According to HSE06 ΔSCF on r2SCAN+rVV10 geometries, a surface Ga atom (bonded to 3 N, and to Cl of the adsorbate; 0.2 Å below the adsorbate-free surface's top heavy atom) beside intact adsorbed Cl2 on clean GaN(10-10) surface (areal coverage of 1.01 per square nanometer) (remark: its lab check passed, but had no case like this; at best metastable, as a reacted form is lower) has an EB(Ga 2p3/2) − EB(substrate Ga 2p3/2) of 0.75 eV.
According to HSE06 ΔSCF on r2SCAN+rVV10 geometries, a surface Ga atom (bonded to 4 O, and to N of the adsorbate; 0.2 Å below the adsorbate-free surface's top heavy atom) beside reacted SiMe2(NMe2)2 (split into C4H12NSi (on Ga and O) and C2H6N (on Ga)) on bare (010) β-Ga2O3 (areal coverage of 0.73 per square nanometer) (remark: its lab check passed, but had no case like this; the surface is metastable, as it has a lower form; other products may be lower) has an EB(Ga 2p3/2) − EB(substrate Ga 2p3/2) of 0.07 eV.